Calculated properties

Task: estimate the rev-vdW-DF2 result for Rh(cyclo[CH2CH2CHCHCH2CHCHCH])(EtCp) adsorbed on Rh(111).
Answer: shortest bond from adsorbate Rh to surface Rh 2.51 Å, shortest bond from adsorbate C to surface Rh 2.08 Å, longest C-C bond length within the adsorbate 1.54 Å, longest Rh-C bond length within the adsorbate 2.54 Å, Rh-H bond length within the adsorbate 1.94 Å and C-H bond length within the adsorbate 1.15 Å

Q: What does rev-vdW-DF2 give for RhF3 adsorbed on RhAl(110) exposing both Al and Rh atoms (remark: some starts fell apart, so it may be short-lived)?
A: The shortest bond from adsorbate Rh to surface Rh is 2.59 Å, the shortest bond from adsorbate Rh to surface Al is 2.81 Å, the shortest bond from adsorbate F to surface Al is 1.79 Å and the longest Rh-F bond length within the adsorbate is 2.05 Å.